First-principles data

compound & symmetry & system & functional & remark & result \\
\hline
rhombohedral Y$_{2}$Rh$_{3}$Si & R$\bar{3}$m, no. 166 & - & SCAN+rVV10 & - & DOS within ~0.4 eV of E$_{F}$ 0.490 states/eV per atom \\
SnGe8C & R3m & (11-20) surface, 3.9 Å film & DFT-HSE06 & doubtful: it includes the strain energy of another functional's geometry & surface energy 0.59 J/m² \\
orthorhombic nickel germanide & Pnma, no. 62 & (010)-oriented surface, 5.1 Å film & DFT-PBEsol & - & surface energy 1.67 J/m² \\
monoclinic MgVO$_{2}$ & C2/m, no. 12 & neutral vanadium vacancy, 32-atom cell & DFT-r2SCAN & doubtful: the moment doesn't fit the electron count, so bands are partly filled on this k-mesh & net spin magnetic moment per cell 2.64 Bohr magnetons; largest atomic spin magnetic moment 2.141 Bohr magnetons \\
orthorhombic BaInP & Pnma, no. 62 & (100)-oriented surface, 11.4 Å film & r2SCAN+SOC & - & DOS within ~0.2 eV of E$_{F}$ 0.396 states/eV per atom \\
tetragonal Zr$_{2}$TiPd$_{5}$ & I4/mmm, no. 139 & - & HISS & - & calculated band gap 0.00 eV \\
triclinic ScAu$_{3}$O$_{6}$ & P$\bar{1}$, no. 2 & - & SevenNet-0+D3(BJ) (machine-learned potential) & - & enthalpy of formation -1.00 eV/atom \\
rhombohedral Hf$_{2}$GaC & R$\bar{3}$m, no. 166 & (11$\bar{2}$0)-oriented surface, 8.1 Å film & DFT-PBEsol & - & surface energy 2.59 J/m² \\
tetragonal AgCuHgSiS$_{4}$ & I$\bar{4}$, no. 82 & - & vdW-DF-cx & - & calculated maximum bandgap in the neighbourhood of the Fermi energy 0.594 eV; calculated HOMO-LUMO energy gap ΔE$_{HL}$ 0.594 eV \\
dihafnium silicide & - & (10$\bar{1}$0)-oriented film, about 12 Å thick, with Ti for the outermost Hf & DFT-HSE06 & doubtful & work function Φ 3.81 eV \\
monoclinic SrPS$_{3}$ & P2$_{1}$/c, no. 14 & Sn substituting for P, 12.5% Sn & DD-PBE0 & - & calculated maximum bandgap in the neighbourhood of the Fermi energy 2.759 eV; calculated HOMO-LUMO energy gap ΔE$_{HL}$ 1.587 eV; net spin magnetic moment per cell 1 Bohr magnetons; largest atomic spin magnetic moment 0.114 Bohr magnetons \\
Rh5CoAl4 & P4/mmm & (110) surface, 4.2 Å film & DFT-HSE06 & doubtful & work function Φ 4.67 eV \\
tetragonal NbMn$_{4}$P$_{2}$ & P4$_{2}$/mnm, no. 136 & (100)-oriented surface, 10.0 Å film & PBEsol+DMFT & - & maximum dynamically screened moment of a d shell in the paramagnetic state 3.353 Bohr magnetons; largest equal-time local magnetic moment of any d shell 3.557 Bohr magnetons \\
tetragonal EuZn$_{2}$Ga$_{2}$ & P4/nmm, no. 129 & - & PET-OMat-S (machine-learned potential) & - & mean atomic volume 20.0 Å³/atom \\
BaCuZnAl & R3m & neutral Cu vacancy, 32-atom cell & DFT-PBEsol & - & DOS within ~0.4 eV of E$_{F}$ 0.574 states/eV per atom \\
tetragonal Fe$_{7}$Co & I4/mmm, no. 139 & (100)-oriented surface, 5.9 Å film & DFT-r2SCAN & - & mean nearest-neighbor separation 2.437 Å; slab thickness d between the centres of the outermost atoms 4.103 Å; separation of the closest pair of atoms 2.382 Å \\